{"formula": "beta-Si3N4 (0001) with 6.0 OH and 6.0 NH groups per nm²", "case": "reaction O-H* + HfCl4 → O-HfCl3* + HCl at a full inhibitor layer of (dimethylamino)trimethylsilane (bound by SiMe3(NMe2) + H* → SiC3H9* + C2H7N; 2.0 per nm²), less one molecule per cell,, 10 Pa gas pressure, 1.50 nm² cell", "xc": "transition-state theory on ωB97M-V//r²SCAN+rVV10", "remark": "not checked against measurements; from a constrained structure, not a true saddle; the slab has a lower form; with estimated vibrations", "log10 of the net rate per site in s⁻¹, ignoring competing reactions (150 °C)": -6.0, "log10 of the net rate per site in s⁻¹, ignoring competing reactions (250 °C)": -2.4, "log10 of the net rate per site in s⁻¹, ignoring competing reactions (350 °C)": 0.1}
{"formula": "bare Mo(110)", "case": "reaction MoO2Cl2 → MoOCl2* + O* at a full inhibitor layer of phenol (bound by phenol → C6H5O* + ½ H2; 2.6 per nm²), 1.54 nm² cell, gas at 10 Pa", "xc": "transition-state theory on optB88-vdW//r²SCAN+rVV10", "remark": "not checked against measurements; from a constrained structure, not a true saddle; the product can fall back, so it assumes a further step that takes 1 s; with estimated vibrations", "log10 of the net rate per site in s⁻¹, ignoring competing reactions (250 °C)": -2.2, "log10 of the net rate per site in s⁻¹, ignoring competing reactions (400 °C)": -4.9, "log10 of the net rate per site in s⁻¹, ignoring competing reactions (550 °C)": -6.6}
{"formula": "Cu (111), bare", "case": "reaction HfCp(NMe2)3 → C11H22HfN3* + H* (by C-H scission; HfCp(NMe2)3 = (cyclopentadienyl)tris(dimethylamido)hafnium) at a full inhibitor layer of 1,3-dimethylimidazol-2-ylidene (bound by IMe → C5H7N2* + ½ H2; 3.4 per nm²), less one molecule per cell,, 10 Pa gas pressure, 1.48 nm² cell", "xc": "transition-state theory on r²SCAN+rVV10", "remark": "not checked against measurements; a higher saddle may lie on the way; a product has no bond to the surface, and might desorb; an unconfirmed saddle; assumes that the H is carried off; the inhibitors move aside, over an unknown barrier; with estimated vibrations", "log10 of the net rate per site in s⁻¹, ignoring competing reactions (150 °C)": -9.6, "log10 of the net rate per site in s⁻¹, ignoring competing reactions (250 °C)": -8.2, "log10 of the net rate per site in s⁻¹, ignoring competing reactions (350 °C)": -7.3}
{"formula": "bare TiN(100)", "case": "reaction [CH3O]* + Hf(NMe2)4 → NMe2* + [CH3O]Hf(NMe2)3 (Hf(NMe2)4 = tetrakis(dimethylamido)hafnium) at a full inhibitor layer of trimethoxy(propyl)silane (bound by Si(nPr)(OMe)3 → SiC5H13O2* + CH3O*; 1.7 per nm²), 1.78 nm² cell, gas at 10 Pa", "xc": "transition-state theory on rev-vdW-DF2//r²SCAN+rVV10", "remark": "not checked against measurements; an unconfirmed saddle; its electronic state is in doubt; other bonds change too; the separated products may be too high; with estimated vibrations", "log10 of the net rate per site in s⁻¹, ignoring competing reactions (150 °C)": -15.3, "log10 of the net rate per site in s⁻¹, ignoring competing reactions (250 °C)": -13.9, "log10 of the net rate per site in s⁻¹, ignoring competing reactions (350 °C)": -12.8}
{"formula": "Ru (0001), bare", "case": "reaction CHO2* + H2O → HCOOH + OH* at a full inhibitor layer of HCOOH (bound by HCOOH → CHO2* + ½ H2; 7.6 per nm²), 10 Pa gas pressure, 1.57 nm² cell", "xc": "transition-state theory on rev-vdW-DF2//r²SCAN+rVV10", "remark": "r2SCAN+rVV10 missed its lab check on layers' densities and losses; other bonds change too", "log10 of the net rate per site in s⁻¹, ignoring competing reactions (150 °C)": -11.6, "log10 of the net rate per site in s⁻¹, ignoring competing reactions (250 °C)": -9.4, "log10 of the net rate per site in s⁻¹, ignoring competing reactions (350 °C)": -7.8, "log10 of the net rate per site in s⁻¹, ignoring competing reactions (450 °C)": -6.7}
{"formula": "amorphous SiO2 with 4.1 OH per nm²", "case": "reaction [C4H7O2]* + Mo(CO)6 → [C4H7O2]Mo(CO)5* + CO at a full inhibitor layer of butanoic acid (bound by nPrCOOH + OH* → C4H7O2* + H2O; 3.4 per nm²), 1.45 nm² cell, gas at 10 Pa", "xc": "transition-state theory on optB88-vdW//r²SCAN+rVV10", "remark": "not checked against measurements; an unconfirmed saddle; one patch of a glass that a learned potential made; the separated products may be too high; the slab has a lower form; with estimated vibrations", "log10 of the net rate per site in s⁻¹, ignoring competing reactions (150 °C)": -2.0, "log10 of the net rate per site in s⁻¹, ignoring competing reactions (250 °C)": -1.6, "log10 of the net rate per site in s⁻¹, ignoring competing reactions (350 °C)": -1.3}
{"formula": "Pt (111), bare", "case": "reaction [C5H6O2]H* + MoO2Cl2 → [C5H6O2]MoOCl2(OH)* at a full inhibitor layer of acetylacetone (enol) (bound by Hacac → C5H7O2* + ½ H2; 2.4 per nm²), 10 Pa gas pressure, 1.67 nm² cell", "xc": "transition-state theory on r²SCAN+rVV10", "remark": "not checked against measurements; the product can fall back, so it assumes a further step that takes 1 s; with estimated vibrations", "log10 of the net rate per site in s⁻¹, ignoring competing reactions (250 °C)": -4.3, "log10 of the net rate per site in s⁻¹, ignoring competing reactions (400 °C)": -6.2, "log10 of the net rate per site in s⁻¹, ignoring competing reactions (550 °C)": -7.4}
{"formula": "amorphous HfO2 with 6.7 OH per nm²", "case": "reaction O-[C4H12NSi]* + HfCpCl3 → O-Hf(C5H5)Cl2* + [C4H12NSi]Cl (HfCpCl3 = trichloro(cyclopentadienyl)hafnium) at a full inhibitor layer of bis(dimethylamino)dimethylsilane (bound by SiMe2(NMe2)2 + H* → SiC4H12N* + C2H7N; 1.7 per nm²), less one molecule per cell,, 1.19 nm² cell, gas at 10 Pa", "xc": "transition-state theory on ωB97M-V//r²SCAN+rVV10", "remark": "not checked against measurements; one patch of a glass that a learned potential made; with estimated vibrations", "log10 of the net rate per site in s⁻¹, ignoring competing reactions (150 °C)": -16.8, "log10 of the net rate per site in s⁻¹, ignoring competing reactions (250 °C)": -13.7, "log10 of the net rate per site in s⁻¹, ignoring competing reactions (350 °C)": -11.9}
{"formula": "W (110), bare", "case": "reaction benzotriazole → C6H5N3* (with its ring open), 10 Pa gas pressure, 1.13 nm² cell", "xc": "transition-state theory on rev-vdW-DF2//r²SCAN+rVV10", "remark": "this method missed its lab check on sticking probabilities", "log10 of the net rate per site in s⁻¹, ignoring competing reactions (150 °C)": 4.4, "log10 of the net rate per site in s⁻¹, ignoring competing reactions (250 °C)": 4.3, "log10 of the net rate per site in s⁻¹, ignoring competing reactions (350 °C)": 4.3, "log10 of the net rate per site in s⁻¹, ignoring competing reactions (450 °C)": 4.3}
{"formula": "amorphous TiO2 with 4.1 OH/nm²", "case": "reaction MoCl5 → MoCl4* + Cl* at a full inhibitor layer of (dimethylamino)trimethylsilane (bound by SiMe3(NMe2) + H* → SiC3H9* + C2H7N; 3.4 per nm²), less one molecule per cell,, 10 Pa gas pressure, 1.46 nm² cell", "xc": "transition-state theory on optB88-vdW//r²SCAN+rVV10", "remark": "not checked against measurements; a product has no bond to the surface, and might desorb; from a constrained structure, not a true saddle; one patch of a glass that a learned potential made; the product can fall back, so it assumes a further step that takes 1 s; with estimated vibrations", "log10 of the net rate per site in s⁻¹, ignoring competing reactions (250 °C)": -2.5, "log10 of the net rate per site in s⁻¹, ignoring competing reactions (400 °C)": -5.1, "log10 of the net rate per site in s⁻¹, ignoring competing reactions (550 °C)": -6.7}
{"formula": "hydroxylated (0001) surface of hexagonal La2O3 with 10.0 OH groups per nm²", "case": "reaction OH* + BuSH → SBu* + H2O (BuSH = butanethiol), 10 Pa gas pressure, 1.20 nm² cell", "xc": "transition-state theory on ωB97M-V//r²SCAN+rVV10", "remark": "r2SCAN+rVV10 missed its lab check on sticking probabilities; an upper limit; includes a rearrangement of the surface; no saddle was found; the slab has a lower form; the surface has many forms, and lower ones may exist", "log10 of the net rate per site in s⁻¹, ignoring competing reactions (150 °C)": 4.4, "log10 of the net rate per site in s⁻¹, ignoring competing reactions (250 °C)": 4.3, "log10 of the net rate per site in s⁻¹, ignoring competing reactions (350 °C)": 4.2, "log10 of the net rate per site in s⁻¹, ignoring competing reactions (450 °C)": 4.1}
{"formula": "amorphous Al2O3 with 7.2 OH/nm²", "case": "reaction O-H* + MoOCl4 → O-MoOCl3* + HCl at a full inhibitor layer of (dimethylamino)trimethylsilane (bound by SiMe3(NMe2) + H* → SiC3H9* + C2H7N; 2.7 per nm²), 10 Pa gas pressure, 1.11 nm² cell", "xc": "transition-state theory on rev-vdW-DF2//r²SCAN+rVV10", "remark": "not checked against measurements; one patch of a glass that a learned potential made; the slab has a lower form; with estimated vibrations", "log10 of the net rate per site in s⁻¹, ignoring competing reactions (250 °C)": -8.1, "log10 of the net rate per site in s⁻¹, ignoring competing reactions (400 °C)": -6.4, "log10 of the net rate per site in s⁻¹, ignoring competing reactions (550 °C)": -5.2}